First-principles data

Calculations on chlorine in an interstitial position in CoSi (P2_13) (lowest-energy Cl interstitial, CN = 2 Co + 2 Si, off-lattice displacement of host Si, reference reaction: HCl gives up Cl and forms H2) with PBEsol on rescaled r2SCAN geometries (remark: not checked against measurements; the small cell strains the interstitial, raising its energy) yield an E_sol (no ZPE) of 9.17 eV and a dissolution energy with r2SCAN zero-point correction of 9.20 eV.

Calculations on nitrogen-site iron in AlNTi2 (P6_3/mmc) with PBEsol on r2SCAN geometries (remark: not checked against measurements) yield a heat of solution of iron (references: bulk Fe, N2) of 7.46 eV.

With DFT-r2SCAN, we obtain for Cl bound to the N vacancy in NNb (P-6m2) (Cl coordinated by 6 Nb and 8 N, vacancy formation energy included, Cl from HCl releasing H2, removed N referenced to elemental N) (remark: not checked against measurements) an E_sol (no ZPE) of 5.37 eV and a solution energy E_sol including zero-point energy of 5.40 eV.

Calculations on S bound to the N vacancy in NTa2 (P-31m) (energetically preferred N site, S adjacent to 6 Ta, includes forming the vacancy, S2 gas as the sulfur source, removed atom going to pure nitrogen) with DFT-r2SCAN (remark: not checked against measurements) yield an E_sol (no ZPE) of 2.83 eV and a solution energy E_sol including zero-point energy of 2.90 eV.

Calculations on an extra Ge atom in amorphous sp²-bonded BN (defect charge 0, energetically preferred site of each cell, arithmetic mean over cells) with DFT-r2SCAN (remark: not checked against measurements; the glass is a bond-switching model; the guest binds to a flaw of the glass in some cells; the glass settled further in some cells) yield an incorporation energy with respect to bulk Ge of -0.18 eV and an E_sol vs. isolated Ge atom of -4.06 eV.

Calculations on one HF molecule in GeSe2 in the amorphous state (min.-energy site, 1 cell, d(center–nearest atom) = 2.86 Å in pristine glass, min. contact d(H···Se) = 2.14 Å) with r2SCAN on r2SCAN+rVV10 geometries (remark: not checked against measurements; a learned potential made the glass) yield a solution energy (relative to the free gas, negative if bound) of -0.47 eV.

With DFT-r2SCAN, we obtain for I bound to the Ni vacancy in AlNi3 (Pm-3m) (I coordinated by 11 Ni and 1 Al, one Al displaced from its site onto the Ni sublattice, vacancy formation energy included, I referenced to I2 gas and removed Ni to elemental Ni) (remark: not checked against measurements; run without spin, though r2SCAN would give the crystal moments) an E_sol (no ZPE) of 3.06 eV and a solution energy E_sol including zero-point energy of 3.08 eV.

With RPBE on r2SCAN geometries, we obtain for silicon-site sodium in Ni2Si (Pnma) (element-rich limits at μ_i = μ_i(pure element) or where a vacancy formation energy reaches zero, other compounds neglected) (remark: not checked against measurements) a defect formation energy of dissolved Na, Ni-rich chemical potentials, bulk Na reference of 1.40 eV and a defect formation energy of dissolved Na, Si-rich chemical potentials, bulk Na reference of 2.94 eV.

With PBEsol on r2SCAN geometries, we obtain for aluminum-site antimony in AlMo3 (Pm-3n) (element-rich limits at μ_i = μ_i(pure element) or where a vacancy formation energy reaches zero, other compounds neglected) (remark: not checked against measurements) a defect formation energy of dissolved Sb, Mo-rich chemical potentials, bulk Sb reference of 0.10 eV and a defect formation energy of dissolved Sb, Al-rich chemical potentials, bulk Sb reference of 1.05 eV.

With DFT-r2SCAN, we obtain for silicon-site bismuth in Pd2Si (P-62m) (lowest-energy inequivalent site, rich limits bounded by the elemental phases or spontaneous vacancy formation, competing compounds not considered) (remark: not checked against measurements) a defect formation energy of dissolved Bi, Pd-rich chemical potentials, bulk Bi reference of -0.40 eV and a defect formation energy of dissolved Bi, Si-rich chemical potentials, bulk Bi reference of 1.68 eV.

With optB86b-vdW on r2SCAN geometries, we obtain for aluminum-site zirconium in Al3Sc (Pm-3m) (element-rich limits at μ_i = μ_i(pure element) or where a vacancy formation energy reaches zero, other compounds neglected) (remark: not checked against measurements) a defect formation energy of dissolved Zr, Al-rich chemical potentials, bulk Zr reference of 1.08 eV and a defect formation energy of dissolved Zr, Sc-rich chemical potentials, bulk Zr reference of 0.44 eV.

Calculations on aluminum-site vanadium in Al3Nb (I4/mmm) (most favorable crystallographically distinct site) with DFT-r2SCAN (remark: not checked against measurements) yield a solution energy of V relative to bulk V and bulk Al of 1.22 eV.

With optB86b-vdW on r2SCAN geometries, we obtain for niobium-site zinc in CNb (Fm-3m) (element-rich limits at μ_i = μ_i(pure element) or where a vacancy formation energy reaches zero, other compounds neglected) (remark: not checked against measurements) a defect formation energy of dissolved Zn, Nb-rich chemical potentials, bulk Zn reference of 2.83 eV and a defect formation energy of dissolved Zn, C-rich chemical potentials, bulk Zn reference of 2.70 eV.

Calculations on nitrogen-site osmium in N5Ta4 (I4/m) (most favorable crystallographically distinct site) with optB86b-vdW on r2SCAN geometries (remark: not checked against measurements) yield a heat of solution of osmium (references: bulk Os, N2) of 5.24 eV.

Calculations on a gold substitutional in Hf (P6_3/mmc) with RPBE on r2SCAN geometries (remark: not checked against measurements) yield a heat of solution of Au from bulk gold of -0.52 eV.

Calculations on one CO molecule in GeS2 in the amorphous state (min.-energy site, 1 cell, d(center–nearest atom) = 3.3 Å in pristine glass, min. contact d(C···S) = 3.17 Å) with PBE0-D3(BJ) on r2SCAN+rVV10 geometries (remark: not checked against measurements; a learned potential made the glass) yield a solution energy (relative to the free gas, negative if bound) of -0.28 eV.